Calculated properties

## orthorhombic Nb6Cr2Sn [Imm2]
r²SCAN results
near-Fermi-level density of states (DOS, window half-width ≈ 0.2 eV): 0.971 states/eV per atom

## tetragonal Cu8Ru [I4/mmm]
r²SCAN results
near-Fermi-level density of states (DOS, window half-width ≈ 0.2 eV): 0.639 states/eV per atom
Voigt–Reuss–Hill shear modulus: 50.90 GPa
Hill Young's modulus EH: 139.3 GPa
elastic constant C11: 275.4 GPa
elastic constant C12: 93.85 GPa
elastic constant C13: 161.3 GPa